Simulation summary

Mg₂AgInS₄ (space group Cm) | r2SCAN meta-GGA (remark: without LO-TO splitting) | highest zone-center phonon 382 cm-1
TiMoZn₄ (space group F4̄3m) | DFT (PBEsol) | formation energy -0.13 eV/atom